We ran DFT-HSE06 on CaUO3 (Pnma) and found that its calculated smallest valence-to-conduction band separation at the same k-point is 2.50 eV.